Calculations on ZrZnTe$_{2}$ (space group Amm2, orthorhombic) with r²SCAN yield a colour CIELAB (L*) of 70, a colour CIELAB (a*) of 2, a colour CIELAB (b*) of -1 and a colour CIELAB (C*) of 2.
With r²SCAN, we obtain for AcCuTeO6 (space group P312) a calculated band gap of 1.37 eV.
Calculations on MgRh2Zn3 (space group P21/m) with r²SCAN yield an elastic constant (C46) of 8.6 GPa.
Calculations on TaIrCsO$_{6}$ (space group Imma, orthorhombic) with r²SCAN yield a mean spins with what they induce (Ir) of 3 μB.
With r²SCAN+rVV10 shifted to the HSE06 gap, we obtain for C$_{8}$H$_{24}$La$_{2}$O$_{20}$P$_{4}$ (space group P$\bar{1}$, triclinic) an onset of direct absorption at 1 per μm of 5.35 eV, a calculated onset above band gap of 0.01 eV, an onset of direct absorption at 10 per μm of 5.35 eV, a direct absorption at 589 nm of 0.00 per μm and an efficiency of an ideal solar cell 0.5 μm thick by direct absorption of 0.0 %.
Calculations on Ga$_{2}$Ag$_{9}$Ba$_{3}$ (space group Immm, orthorhombic) with r²SCAN yield a reflectance (450 nm) of 64 %, a reflectance (550 nm) of 64 %, a reflectance (633 nm) of 66 % and a reflectance (650 nm) of 67 %.
With r²SCAN+U+rVV10, we obtain for FeCdRbCl$_{5}$ (space group C2/c, monoclinic) a calculated band gap of 2.99 eV.
Calculations on Ca3Ga2Si4 (space group C2/m) with r²SCAN yield an elastic constant (C46) of -1.9 GPa.
Calculations on Al$_{2}$ZnRh$_{3}$ (space group P4/mmm, tetragonal) with r²SCAN yield a resistivity times mean free path along worst axis of 22.9 ×10⁻¹⁶ Ω m².
Calculations on SbOF3 (space group Immm) with HSE06 yield a calculated band gap of 3.76 eV.
Calculations on Cu$_{2}$PdZr (space group Pmmn, orthorhombic) with r²SCAN yield a resistivity times mean free path along worst axis of 27.1 ×10⁻¹⁶ Ω m².
With r²SCAN, we obtain for AcCu$_{3}$Cs$_{2}$F$_{12}$ (space group R$\bar{3}$m, rhombohedral) a site moments (Cu) of 0.95 μB.
Calculations on Al$_{2}$Ga$_{4}$Mg$_{3}$ (space group C2/m, monoclinic) with r²SCAN (remark: metallic, and in good metals electrons carry most of the heat) yield a bulk over shear modulus of 2.52, a longitudinal sound speed of 4.83 km/s, a transverse sound speed of 2.46 km/s, a mean sound speed of 2.75 km/s, a Debye temperature of 305 K and a minimum lattice thermal conductivity of 0.75 W/(m K).
With r²SCAN, we obtain for Sc4Mg3Bi (space group C2/m) (remark: metallic, and in good metals electrons carry most of the heat) a bulk over shear modulus of 2.03, a longitudinal sound speed of 4.67 km/s, a transverse sound speed of 2.55 km/s, a mean sound speed of 2.84 km/s, a Debye temperature of 296 K and a minimum lattice thermal conductivity of 0.66 W/(m K).
With r²SCAN, we obtain for Fe$_{5}$Mn$_{3}$TaHf$_{3}$ (space group P3m1, trigonal) a sizes of spin moments (with spin-orbit coupling, Hf) of 0.56 μB, a sizes of spin moments (with spin-orbit coupling, Ta) of 0.79 μB, a sizes of spin moments (with spin-orbit coupling, Mn) of 2.35 μB and a net spin moment (with spin-orbit coupling) of 14.47 μB per formula unit.
With r²SCAN, we obtain for TaTi$_{2}$YO$_{8}$ (space group C2/m, monoclinic) a hole mass (along b) of 1.9 m_e, a hole mass (at 20° from [101]) of 2.3 m_e and a hole mass (at 22° from c) of 2.4 m_e.
With r²SCAN, we obtain for the 193Ir Mössbauer parameters of PtIr$_{2}$Mg$_{3}$Y$_{2}$La (space group Amm2, orthorhombic) an isomer shift against Ir metal (Ir) of 2.23 mm/s.
Calculations on NiYB$_{4}$ (space group Pbam, orthorhombic) with r²SCAN yield an electrons per atom (filled shells, Y 4d) of 2.0, a band centre from the Fermi level (filled shells, Y 4d) of -4.32 eV, an electrons per atom (filled shells, Ni 3d) of 8.6, a band centre from the Fermi level (filled shells, Ni 3d) of -2.80 eV, an electrons per atom (filled shells, B 2p) of 2.5 and a band centre from the Fermi level (filled shells, B 2p) of -4.61 eV.
With r²SCAN+rVV10, we obtain for GeS (space group Cmcm, orthorhombic) an electrons per atom (filled shells, Ge 4s) of 1.8, a band centre from the valence band top (filled shells, Ge 4s) of -6.87 eV, an electrons per atom (filled shells, Ge 4p) of 1.9, an electrons per atom (filled shells, S 3p) of 4.5 and a band centre from the valence band top (filled shells, S 3p) of -3.56 eV.
Calculations on Ba3Zn8Al3 (space group Immm) with r²SCAN yield a states at the Fermi level per eV per atom of its element (Ba 5d) of 0.95, a states at the Fermi level per eV per atom of its element (Zn 3d) of 0.008 and a states at the Fermi level per eV per atom of its element (Al 3p) of 0.34.
With r²SCAN+rVV10 shifted to the HSE06 gap, we obtain for PTeS$_{3}$ (space group P2$_{1}$/c, monoclinic) a refractive index at long wavelengths of 2.66, an electronic permittivity of 7.08, a refractive index at 589 nm of 3.10, a birefringence at long wavelengths of 0.069, a birefringence at 589 nm of 0.298 and an onset of direct absorption at 1 per μm of 1.95 eV.
With r²SCAN+rVV10, we obtain for NpPbTl$_{2}$S$_{4}$ (space group P2/m, monoclinic) a mean Bader basin volume (Tl) of 30.4 Å³, a mean Bader basin volume (Pb) of 24.1 Å³, a mean Bader basin volume (Np) of 19.6 Å³ and a mean Bader basin volume (S) of 28.2 Å³.
With r²SCAN, we obtain for MnO2Se2Y2 (space group C2/m) a hole mass (along c) of 0.96 m_e, a hole mass (along b) of 1.2 m_e and a hole mass (normal to the bc plane) of 9.9 m_e.
Calculations on CaPt4P6 (space group C2/c) with r²SCAN + SOC yield a valence spin splitting of 0.00 meV, a valence spin splitting coefficient α of 0.00 eV Å, a conduction spin splitting of 0.00 meV and a conduction spin splitting coefficient α of 0.00 eV Å.